When Cu3AgHf2S4Se2 (P1, triclinic) is calculated with LDA (remark: doubtful: it includes the strain energy of another functional's geometry), the formation energy is -0.70 eV/atom.
We ran PET-MAD-S 1.6 (machine-learned potential) on LaAuZn2Si (Imm2, orthorhombic) (+2.4% [100] uniaxial strain) and found that its total energy per atom referenced to zero strain is 2.993 meV per atom and its uniaxial stress (+ tensile, − compressive) is 2.119 GPa.
We ran r2SCAN on bismuth monotelluride (BiTe) (Fm-3m, cubic) (remark: doubtful) and found that its DOS within ~0.2 eV of EF is 0.800 states/eV per atom.
When Co2AuCuSn4 (P-3m1, trigonal) is calculated with SG4, the DOS within ~0.2 eV of EF is 0.602 states/eV per atom.
We ran SOGGA on PbZnS2 (P4/mmm, tetragonal) and found that its frequency of the lowest Γ-point optical mode (negative values denote imaginary frequencies) is -126.3 cm⁻¹.
When InGa2P2Sb (Imm2) (+1% biaxial strain in the (010) plane) is calculated with r2SCAN, the total energy per atom referenced to zero strain is 2.031 meV per atom and the average in-plane normal stress (+ tensile, − compressive) is 1.389 GPa.
We ran HSE06 on Mn2Fe3Co2 (Cm) (+5.4% shear strain between [010] and [001]) and found that its DOS within ~0.2 eV of EF is 0.274 states/eV per atom, its spin polarization near the Fermi level is -30.57 % and its largest local magnetic moment (spin contribution) is 3.577 μ_B.
We ran PBEsol on Mg2Sc2Co (I4/mmm, tetragonal) (2 GPa) and found that its DOS within ~0.2 eV of EF is 0.574 states/eV per atom, its spin polarization near the Fermi level is -0.11 %, its E_MCA (positive: easy axis, negative: easy plane) is 0.001 meV per atom, its magnetocrystalline anisotropy energy density (positive for an easy axis) is 0.012 MJ/m³ and its orbital magnetic moment of the most magnetic element is 0.032 μ_B.
When Ti2NbWC3 (Cm, monoclinic) (biaxial ε∥ = +1.2%, (001) plane) is calculated with r2SCAN, the total energy per atom referenced to zero strain is 4.387 meV per atom and the average in-plane normal stress (+ tensile, − compressive) is 5.179 GPa.
When RbK2Cu3P2 (R-3m, rhombohedral) is calculated with PET-MAD-S 1.6 (machine-learned potential), the average volume per atom is 23.9 Å3/atom.
We ran PET-MAD-S 1.6 (machine-learned potential) on Cd2HgSeTe2 (Imm2, orthorhombic) and found that its formation energy is -0.35 eV/atom.
We ran r2SCAN on Pd2PtCd2Se8 (C2/m, monoclinic) and found that its D_calc is 6.875 g/cc, its average distance from each atom to its closest neighbor is 2.536 Å, its lattice constant a is 12.42 Å, its lattice constant b is 7.595 Å, its length of lattice vector c is 6.634 Å and its angle β between the conventional lattice vectors a and c is 102.5 degrees.